First-principles data

HSE06 gives the point defect $\mathrm{Co_{Si}}$ in Si (charge -1, spin 1, about Cs symmetry, nucleus: Si with 1 Co at 2.33 Å and 3 Si at 2.34 to 2.37 Å, 2.33 Å from the atom with the most spin) (remark: rough, as it's sensitive to the k-mesh; the isotropic part lacks core polarization) an eigenvalue of A(²⁹Si) closest to zero of 50.8 MHz, a ²⁹Si principal hyperfine coupling constant (intermediate in magnitude) of 51.9 MHz and a largest-magnitude principal value of the ²⁹Si hyperfine tensor of 83.1 MHz.